amorphous SiO2 with 4.1 OH per nm², band of the Si-O stretch of OH bonded to Si (mixed with the motion of the slab's own bonds; the lower in wavenumber of 2 such; one mode per cell) at the reacting site before the step O-H* + SiHCl3 → O-SiHCl2* + HCl, 1.5 nm² cell
functional: DFT-PBEsol
remark: such values missed their lab check in r2SCAN+rVV10; one small patch, and a learned potential made the glass; less sure, as it couples to atoms that were held
harmonic frequency: 899 cm⁻¹

Si(001)-(2×1) slab with the remaining surface sites passivated by hydrogen, band of the wag of SiH2 bonded to Ge and Si (one mode per cell) at the reacting site after the step Si2H6(g) → Si2H5* + H* (at the two atoms of one dimer (bare Si and bare Ge)), cell area 2.4 nm²
functional: rev-vdW-DF2
remark: the product may have lower forms
harmonic frequency: 668 cm⁻¹

monoclinic HfO2, (Ta_Hf + Si_Hf) complex, charge +1, C1 symmetry, local vibrational mode: the 2nd highest of 2, mainly a stretch of O-Si
functional: DFT-r2SCAN
remark: its lab check passed, but had no case like this; may lie within the host's longitudinal optical band
harmonic vibrational frequency: 865 cm⁻¹
harmonic vibrational frequency with silicon-30 substituted for the defect's silicon-28 atom: 858 cm⁻¹
harmonic frequency ω with an O atom 1.66 Å away from the defect's Si labeled as ¹⁸O instead of ¹⁶O: 838 cm⁻¹

clean Ru(0001) surface, band of the rock of CH3 bonded to Si (mixed with the rock of CH3 bonded to Ru and Si; one mode per cell) at the reacting site before the step Cl* + SiMe3* → SiMe3Cl (earlier: SiMe3Cl dissociates at its bond to Cl), cell area 1.0 nm²
functional: r2SCAN+rVV10
remark: such values missed their lab check in r2SCAN+rVV10
harmonic frequency: 820 cm⁻¹
harmonic freq. (deuterated, H → D): 658 cm⁻¹

β-Si3N4(0001) (NH2: 6.0 nm⁻², NH: 6.0 nm⁻²), band of the rock of CH3 bonded to N (mixed with the antisymmetric deformation of CH3 bonded to N; the highest in wavenumber of 4 such; one mode per cell) at the reacting site after the step N-H* + SiMe3(NMe2) → N-SiMe2(NMe2)* + CH4, cell area 1.5 nm²
functional: r2SCAN+rVV10
remark: such values missed their lab check in r2SCAN+rVV10; the product may have lower forms
harmonic frequency: 1289 cm⁻¹

hydroxylated α-Al2O3(0001) surface with 15.3 bridging OH groups per nm², band of the bend of OH bonded to two Al (mixed with the bend of OH bonded to two Al and Mo; the 2nd highest in wavenumber of 4 such; 5 modes per cell) at the reacting site after the step O-H* + O-MoF5* → (O)2MoF4* + HF (earlier: MoF6 binds at O-H and loses F as HF), cell area 1.4 nm²
functional: r2SCAN+rVV10
remark: such values missed their lab check in r2SCAN+rVV10; the product may have lower forms
intensity-weighted band centre (harmonic): 929 cm⁻¹
harmonic freq. (deuterated, H → D): 734 cm⁻¹

(10-10) face of AlN whose topmost Al atoms each carry one NH2 and whose topmost N atoms each carry one H, band of the C-H stretch of CH3 bonded to N (the highest in wavenumber of 3 such; one mode per cell) at the reacting site after the step N-H* + Hf(NEtMe)4 → N-Hf(NEtMe)3* + HNEtMe, cell area 0.9 nm²
functional: r2SCAN+rVV10
remark: noisy force constants; the product may have lower forms
harmonic frequency: 3139 cm⁻¹
0→1 transition wavenumber (Morse oscillator estimate): 3015 cm⁻¹
harmonic freq. (deuterated, H → D): 2316 cm⁻¹

wurtzite GaN, (N_i + Si_Ga) complex, charge 0, Cs symmetry, local vibrational mode: the highest of 11
functional: HSE06 at r2SCAN's lattice
harmonic vibrational frequency: 1201 cm⁻¹